Simulation summary

formula & space group & system & theory & result \\
\hline
monoclinic ScTiPd$_3$Au$_4$ & Cm, No. 8 & - & LDA & E$_{form}$ -0.62 eV/atom \\
tetragonal Mg$_4$LaIr$_2$ (100) surface & P4$_2$/mnm, No. 136 & 4.2 Å slab & BEEF-vdW & density of states within about 0.2 eV of the Fermi energy 0.631 states/eV per atom \\